Calculated properties

amorphous InGaZnO4, O atom (bonded to 1 In and 2 Ga; 3.45 Å from the defect) at an O vacancy (charge 0; the missing O was bonded to 3 In and 1 Zn; nearest metals Zn at 1.6 Å, In at 2.0 Å, In at 2.3 Å, In at 2.5 Å and Zn at 3.0 Å)
functional: r²SCAN
remark: such values missed their lab check; a learned potential made the glass
¹⁷O quadrupole coupling C_Q (eQV_zz/h): 4.42 MHz
η (EFG): 0.51

non-crystalline In–Ga–Zn oxide with [In]:[Ga]:[Zn] = 2:1:2, O atom (bonded to 3 In and 1 Zn; 2.45 Å from the defect) at an O vacancy holding one H (charge +1; as H on metal; the missing O was bonded to 2 In and 2 Zn; nearest metals In at 2.1 Å, In at 2.3 Å, Zn at 2.5 Å, Zn at 3.1 Å and In at 3.7 Å)
functional: LAK on r²SCAN geometries
remark: such values missed their lab check; a learned potential made the glass
¹⁷O quadrupole coupling C_Q (eQV_zz/h): 2.12 MHz